Task: estimate the r2SCAN result for the (101) surface of CuAuSn (I4/mmm, tetragonal) (outermost layer a half layer of Cu, subsurface Au).
Answer: Cu surface-atom displacement along the outward normal, referenced to the slab center -0.59 Å

Task: estimate the r²SCAN+rVV10 result for the (001) surface of Cu2CrS4 (P-42m) (ending in 2 S over Cu2Cr).
Answer: S surface-atom displacement along the outward normal, referenced to the slab center 0.01 Å

Task: estimate the r2SCAN result for the (112) surface of MgB2C2 (Cmce, orthorhombic) (outermost layer a half layer of B4C2, subsurface C).
Answer: B surface-atom displacement along the outward normal, referenced to the slab center -0.16 Å and C surface-atom displacement along the outward normal, referenced to the slab center -0.33 Å

Task: estimate the r2SCAN result for the (11-20) surface of Gd3ScO6 (R-3) (ending in half a plane of Gd over O).
Answer: Gd surface-atom displacement along the outward normal, referenced to the slab center -0.24 Å

Q: What does r²SCAN+rVV10 give for the (211) surface of CsCl-type CsI (outermost layer a half layer of CsI, subsurface CsI)?
A: The I surface-atom displacement along the outward normal, referenced to the slab center is 0.06 Å and the Cs surface-atom displacement along the outward normal, referenced to the slab center is -0.03 Å.

Task: estimate the r2SCAN result for the (210) surface of TaCoSi (Pnma, orthorhombic) (outermost layer Si, subsurface Ta).
Answer: Si surface-atom displacement along the outward normal, referenced to the slab center 0.07 Å

Q: What does r²SCAN+rVV10 give for the (001) surface of C2H3ClCuN (Pnma, orthorhombic) (outermost layer 2 H, subsurface C)?
A: The H surface-atom displacement along the outward normal, referenced to the slab center is -0.01 Å.

Task: estimate the r2SCAN result for the (20-3) surface of RbNaLi6Si2O8 (C2/m, monoclinic) (outermost layer Li (out of Li2Si), subsurface Rb0.5O2 (out of RbNaLi2O6), O, LiSi (out of Li2Si), Li (out of Li2Si), Rb0.5NaLi2O4 (out of RbNaLi2O6), O, LiSi (out of Li2Si) and Li2Si).
Answer: Li surface-atom displacement along the outward normal, referenced to the slab center -0.05 Å

Task: estimate the r2SCAN result for the (110) surface of half-Heusler LiCdAs (F-43m) (ending in LiCdAs over LiCdAs).
Answer: Li surface-atom displacement along the outward normal, referenced to the slab center 0.04 Å, Cd surface-atom displacement along the outward normal, referenced to the slab center -0.42 Å and As surface-atom displacement along the outward normal, referenced to the slab center 0.14 Å

Q: What does r2SCAN give for the (101) surface of L10 TiGa (P4/mmm) (ending in TiGa over TiGa)?
A: The Ti surface-atom displacement along the outward normal, referenced to the slab center is -0.07 Å and the Ga surface-atom displacement along the outward normal, referenced to the slab center is 0.10 Å.

Q: What does r2SCAN give for the (110) surface of Ta3W (Cmcm) (ending in 2 Ta over TaW)?
A: The Ta surface-atom displacement along the outward normal, referenced to the slab center is -0.16 Å.

Q: What does r2SCAN give for the (100) surface of Si3C (P-4m2, tetragonal) (outermost layer a half layer of SiC, subsurface 2 Si)?
A: The Si surface-atom displacement along the outward normal, referenced to the slab center is -0.44 Å and the C surface-atom displacement along the outward normal, referenced to the slab center is -0.49 Å.

Q: What does r2SCAN give for the (001) surface of KCrP2S7 (C2, monoclinic) (outermost layer a half layer of K, subsurface S)?
A: The K surface-atom displacement along the outward normal, referenced to the slab center is -0.65 Å.

Task: estimate the r2SCAN result for the (10-1) surface of TeOF2 (P2_1, monoclinic) (outermost layer F, subsurface F, 2 Te and O).
Answer: F surface-atom displacement along the outward normal, referenced to the slab center 0.10 Å

Q: What does r2SCAN give for the (010) surface of Bi4Ru2O11 (P-1) (ending in BiO over O and Bi)?
A: The O surface-atom displacement along the outward normal, referenced to the slab center is -0.03 Å and the Bi surface-atom displacement along the outward normal, referenced to the slab center is -0.19 Å.

Task: estimate the r2SCAN result for the (110) surface of VW3 (Fm-3m, cubic) (outermost layer VW3, subsurface VW3).
Answer: V surface-atom displacement along the outward normal, referenced to the slab center -0.07 Å and W surface-atom displacement along the outward normal, referenced to the slab center -0.06 Å

Q: What does r²SCAN+U+rVV10 give for the (010) surface of AgCoF6 (P-1, triclinic) (outermost layer F, subsurface F and F)?
A: The F surface-atom displacement along the outward normal, referenced to the slab center is -0.03 Å.

Task: estimate the r2SCAN result for the (101) surface of KCuAlF6 (Pnma, orthorhombic) (outermost layer F, subsurface Cu and K).
Answer: F surface-atom displacement along the outward normal, referenced to the slab center -0.03 Å

Task: estimate the r2SCAN result for the (001) surface of UAsP (P4/nmm, tetragonal) (outermost layer P, subsurface U).
Answer: P surface-atom displacement along the outward normal, referenced to the slab center 0.07 Å

Task: estimate the r2SCAN result for the (100) surface of BaBi2O5 (Cmcm, orthorhombic) (outermost layer BaBi2O5, subsurface BaBi2O5).
Answer: Ba surface-atom displacement along the outward normal, referenced to the slab center -0.13 Å, Bi surface-atom displacement along the outward normal, referenced to the slab center -0.09 Å and O surface-atom displacement along the outward normal, referenced to the slab center -0.06 Å

Q: What does r2SCAN give for the (10-10) surface of Li9Al4Sn5 (P-3m1, trigonal) (outermost layer Li3AlSn2, subsurface Li3Al2Sn)?
A: The Al surface-atom displacement along the outward normal, referenced to the slab center is -0.14 Å and the Sn surface-atom displacement along the outward normal, referenced to the slab center is 0.05 Å.

Q: What does r2SCAN give for the (11-2) surface of KGaCr2O8 (C2/m, monoclinic) (outermost layer O, subsurface O and 2 O)?
A: The O surface-atom displacement along the outward normal, referenced to the slab center is 0.00 Å.

Q: What does r2SCAN give for the (11-23) surface of Sr2Zr7O16 (R-3) (ending in 2 O over 3 O)?
A: The O surface-atom displacement along the outward normal, referenced to the slab center is 0.04 Å.

Task: estimate the r2SCAN result for the (101) surface of DyB2C2 (P4/mbm) (ending in half a plane of Dy over BC).
Answer: Dy surface-atom displacement along the outward normal, referenced to the slab center -0.19 Å

Task: estimate the r²SCAN+rVV10 result for the (001) surface of PbSe (Cmcm, orthorhombic) (outermost layer PbSe, subsurface PbSe).
Answer: Pb surface-atom displacement along the outward normal, referenced to the slab center -0.14 Å and Se surface-atom displacement along the outward normal, referenced to the slab center -0.05 Å

Task: estimate the r²SCAN+rVV10 result for the (210) surface of Ba4HfAs4 (P42/nmc) (ending in Ba (out of BaAs) over As (out of BaAs), Ba (out of BaAs), As (out of BaAs), Ba (out of BaAs), Hf, As (out of BaAs) and BaAs).
Answer: Ba surface-atom displacement along the outward normal, referenced to the slab center -0.10 Å

Task: estimate the r2SCAN result for the (10-11) surface of Ba3Al5 (P6_3/mmc, hexagonal) (outermost layer a half layer of Ba, subsurface Ba and Al).
Answer: Ba surface-atom displacement along the outward normal, referenced to the slab center -0.33 Å

Task: estimate the r2SCAN result for the (100) surface of Ti3CO3 (P21/m) (ending in TiO2 over Ti).
Answer: Ti surface-atom displacement along the outward normal, referenced to the slab center -0.14 Å

Q: What does r2SCAN give for the (100) surface of ScTiFe4 (F-43m, cubic) (outermost layer a half layer of Sc, subsurface 2 Fe)?
A: The Sc surface-atom displacement along the outward normal, referenced to the slab center is -0.06 Å.

Q: What does r2SCAN give for the (110) surface of half-Heusler NiZnSb (outermost layer NiZnSb, subsurface NiZnSb)?
A: The Ni surface-atom displacement along the outward normal, referenced to the slab center is -0.15 Å, the Zn surface-atom displacement along the outward normal, referenced to the slab center is -0.20 Å and the Sb surface-atom displacement along the outward normal, referenced to the slab center is 0.15 Å.

Task: estimate the r²SCAN+rVV10 result for the (001) surface of LiBa2N (P4_2/nmc, tetragonal) (outermost layer Li, subsurface Ba).
Answer: Li surface-atom displacement along the outward normal, referenced to the slab center -0.02 Å

Q: What does r2SCAN give for the (0001) surface of Rb2PbCr2O8 (R-3m, rhombohedral) (outermost layer Rb, subsurface 3 O)?
A: The Rb surface-atom displacement along the outward normal, referenced to the slab center is -0.10 Å.